Simulation summary

compound & system & functional & remark & log10 of the net rate per site in s⁻¹, ignoring competing reactions (150 °C) & log10 of the net rate per site in s⁻¹, ignoring competing reactions (250 °C) & log10 of the net rate per site in s⁻¹, ignoring competing reactions (350 °C) \\
\hline
amorphous HfO2 with 6.7 OH per nm² & reaction O-H* + HfCp(NMe2)3 → O-Hf(C5H5)(NMe2)2* + HNMe2 (HfCp(NMe2)3 = (cyclopentadienyl)tris(dimethylamido)hafnium) at a full inhibitor layer of isopropanol (bound by iPrOH + OH* → C3H7O* + H2O; 5.0 per nm²), less one molecule per cell,, 1.19 nm² cell, gas at 10 Pa & transition-state theory on optB88-vdW//r2SCAN+rVV10 & not checked against measurements; from a constrained structure, not a true saddle; one patch of a glass that a learned potential made; the final products' energy is unknown; with estimated vibrations & -47.6 & -39.9 & -34.6 \\